crystal & case & functional & average distance from germanium to the bound phosphoryl oxygen [Å] & mean bond length ⟨Ge–OH⟩ [Å] & mean Ge–O(aqua) distance [Å] & number of H-bonds donated by the solute to the outer waters & number of H-bonds accepted by the solute from the outer waters \\
\hline
[Ge(H2PO4)(OH)3(H2O)](aq) & trigonal bipyramidal, singlet, ligand bound by 1 phosphoryl O, protonated at phosphoryl O ×2; ligand, in any protonation state: phosphate & B3LYP-D4/C-PCM with 12 explicit outer waters & 1.928 & 1.787 & 2.010 & 6 & 3 \\